Task: estimate the PBE result for tetragonal CsCr₂OS₂ in P4/mmm.
Answer: formation enthalpy -1.14 eV per atom

Task: estimate the r2SCAN result for cubic Ni₄CdIn in F4̄3m.
Answer: formation enthalpy 0.02 eV per atom

Experiment gives MgFeSi2O6 (hypersthene, Pbca) a formation enthalpy of -658.6 kcal/mol.
Task: estimate the r²SCAN+U result for MgFeSi2O6 in I4/m.
Answer: formation enthalpy -2.75 eV per atom

Q: What does r2SCAN give for hexagonal Np₂Ir₃Pb in P6₃/mmc?
A: The formation enthalpy is -0.48 eV per atom.

Task: estimate the r2SCAN result for monoclinic BiRuSe in P2₁/c.
Answer: formation enthalpy -0.30 eV per atom

Q: What does r²SCAN+rVV10 give for trigonal Th₃Pt₃Sb₄ in P3m1?
A: The formation enthalpy is -0.76 eV per atom.

Q: What does r2SCAN give for tetragonal Sr₂NiMnO₅ in P4/mmm?
A: The formation enthalpy is -2.33 eV per atom.

Task: estimate the r2SCAN result for Ta5GeB2 in I4/mcm.
Answer: formation enthalpy -0.66 eV per atom